Ru(0001), with a full layer of H in fcc hollows, surface Ru atom (bonded to 2 H and 9 Ru, and to C of the adsorbate; 0.1 Å above the adsorbate-free surface's top heavy atom) beside reacted 3-hexyne (turned into C6H11 (with H from the slab, on H and Ru)), coverage 0.99 per nm² | PBEsol ΔSCF on r2SCAN+rVV10 geometries (remark: its lab check passed, but had no case like this; other products may be lower) | Ru 3d5/2 BE (vs. E_F, one-point calibration to experiment) 279.82 eV | Ru 3d5/2 CLS relative to the substrate component -0.17 eV